DFT results

[r2SCAN with HSE06 band edges] Y3CuGeS7 [P63], Zr on Y's site: unpaired electron count at charge +1 = 0.00, unpaired electron count at charge 0 = 1, unpaired electron count at charge -3 = 0.00
[r2SCAN+rVV10 with HSE06 band edges] BiAc2Rb3S6 [C2/m], substitutional Pb on the Bi site (PbBi): unpaired electron count at charge +1 = 0.00, unpaired electron count at charge 0 = 1, unpaired electron count at charge -1 = 0.00
[r2SCAN with HSE06 band edges] VScO4 [Cmcm], vanadium interstitial: unpaired electron count at charge +4 = 1, unpaired electron count at charge +3 = 2, unpaired electron count at charge +2 = 3, unpaired electron count at charge +1 = 4, unpaired electron count at charge -1 = 4
[r2SCAN with HSE06 band edges] BeMgS2 [I-42d], Mg on the Be site (MgBe): unpaired electron count at charge +1 = 1, unpaired electron count at charge 0 = 0.00
[r2SCAN with HSE06 band edges] tetragonal scheelite NbLuO4, Nb interstitial (Nb(i)): unpaired electron count at charge -1 = 0.00
[r2SCAN with HSE06 band edges] CoAsS [Pmn21], missing S atom (VS): unpaired electron count at charge 0 = 0.00, unpaired electron count at charge -1 = 1
[r2SCAN with HSE06 band edges] LaAg3P2S8 [C2/c], N on S's site, site 8f at 0.14 0.25 0.31: unpaired electron count at charge 0 = 1, unpaired electron count at charge -1 = 0.00
[r2SCAN with HSE06 band edges] In2SrO4 [Pnma], Sr on the In site (SrIn), crystallographic site 4c, frac. coords. [0.07, 0.25, 0.39]: unpaired electron count at charge +1 = 0.00, unpaired electron count at charge 0 = 1, unpaired electron count at charge -1 = 0.00
[r2SCAN with HSE06 band edges] ScY3O6 [R-3], substitutional Zr on the Sc site (ZrSc), 3b site (0, 0, 0.5): unpaired electron count at charge +1 = 0.00, unpaired electron count at charge 0 = 1, unpaired electron count at charge -1 = 0.00, unpaired electron count at charge -2 = 1, unpaired electron count at charge -3 = 0.00
[r2SCAN with HSE06 band edges] Al3CuAs2Se2 [P-4m2], substitutional Si on the Al site (SiAl), 1d site at (0, 0, 0.5): unpaired electron count at charge +1 = 0.00, unpaired electron count at charge 0 = 1, unpaired electron count at charge -1 = 0.00
[r2SCAN with HSE06 band edges] In2S3 [R-3c], substitutional N on the S site (NS): unpaired electron count at charge +3 = 0.00, unpaired electron count at charge +2 = 1, unpaired electron count at charge +1 = 0.00, unpaired electron count at charge -1 = 0.00
[r2SCAN with HSE06 band edges] Ca5Si2N6 [C2/m], Al on Si's site, site 4i at 0.33 0 0.43 (remark: further charges may be stable): unpaired electron count at charge 0 = 1, unpaired electron count at charge -1 = 0.00